- CdRhF5 [C2/c]: r2SCAN shifted to the HSE06 gap refractive index at 589 nm for light polarized along b 1.67, refractive index for 589 nm light polarised at an angle of 13° to the a-axis 1.70, n (λ = 589 nm, E at 10° to c) 1.74
- LaTi11O20 [P-1]: r2SCAN+U shifted to the HSE06 gap n(589 nm) at 46° from the b axis 1.84, n (λ = 589 nm, E at 36° to c) 2.29, refractive index for 589 nm light polarised at an angle of 36° to the a-axis 2.41
- SrCd3Br8 [R-3m]: r2SCAN+rVV10 shifted to the HSE06 gap refractive index for 589 nm light polarised normal to the c axis 1.99, index of refraction for c-polarized light (589 nm) 1.96
- Na3Mg2UTe6 [C2/m]: r2SCAN+rVV10 shifted to the HSE06 gap n (λ = 589 nm, E at 29° to c) 2.72, refractive index for 589 nm light polarised at an angle of 24° to the a-axis 3.05, n(589 nm) at 22° from the b axis 3.30